R3m InGaZnO4 with 6.25% of the O atoms replaced by F (3.1×10²¹ cm⁻³), crystal with Ga and Zn in separate layers, periodic array of neutral dopants, site beside 1 Ga and 3 Zn, at the undoped r2SCAN lattice, site symmetry 3m, no spin-orbit coupling by LAK on r²SCAN geometries (remark: not checked against measurements; another form is close in energy, and other methods may prefer it) -> Fermi level above the conduction band edge 1.938 eV